CoSi-on-CoSi(100) thermal ALD (Co/Si-terminated surface) with Co(iPr-dad)2 in the first half-cycle and Si₂H₆ in the second, doses: 10 Pa for 2 s then 100 Pa for 10 s, with 5 s purges, iPr-dad: 1,4-diisopropyl-1,4-diazabutadiene
functional: a mean-field microkinetic model on optB88-vdW//rev-vdW-DF2 (worse than guessing on published processes)
remark: this model missed its lab check; growth from the precursor alone may be false; the model has no sink for the precursor's carbon, so any that stays limits growth; no growth of CoSi, with solid Si3N4 favoured; that may be false, as this functional puts deposition too far uphill
net Co deposition per ALD cycle at 100 °C: 0.00 atoms/nm²
net Si deposition per ALD cycle at 100 °C: 0.00 atoms/nm²

thermal ALD of CoSi2 on Si-terminated CoSi2(111) from Co(iPr-dad)2, then SiHCl3, then H2, doses: 10 Pa for 2 s then 100 Pa for 10 s then 100 Pa for 10 s, with 5 s purges, iPr-dad: 1,4-diisopropyl-1,4-diazabutadiene
functional: a mean-field microkinetic model on RPBE//rev-vdW-DF2 (worse than guessing on published processes)
remark: this model missed its lab check; growth from the precursor alone may be false; the model has no sink for the precursor's carbon, so any that stays limits growth; some by-products' volatility is assumed; no growth of CoSi2; that may be false, as this functional puts deposition too far uphill
net Co deposition per ALD cycle at 400 °C: 0.00 atoms/nm²
net Si deposition per ALD cycle at 400 °C: 0.00 atoms/nm²